First-principles data

Within DFT (r2SCAN), Pd<sub>7</sub>ZrGe<sub>2</sub> [I4/mmm] is found to have a color coordinate L* of 82, a colour parameter a* of -3, a CIELAB b* of 2 and a CIELAB chroma C* of 4. Chevrel phase Mo6Se8Tm was studied in DFT (r2SCAN), where its color coordinate L* equals 73, its colour parameter a* equals 1, its CIELAB b* equals 3 and its CIELAB chroma C* equals 3.